Simulation summary

Task: estimate the r2SCAN on r2SCAN+rVV10 geometries result for an N atom (bonded to N and C) of intact adsorbed benzotriazole on pristine (0001) facet of α-phase Al2O3 (coverage 0.73 per nm²) (remark: less sure, as electrons probably drifted into a level that the hole pulls down).
Answer: net Bader charge of the core-ionized nitrogen atom, core-hole charge included -0.70 e and ΔN_Bader of the adsorbate (core-hole state minus ground state, overestimates charge transfer) 0.14

Q: What does r2SCAN-D4//ωB97X-D3(BJ) give for dissociative electron attachment to gas-phase AlHBr yielding AlH⁻ + Br (remark: not checked against measurements)?
A: The thermochemical threshold at 0 K is 2.92 eV.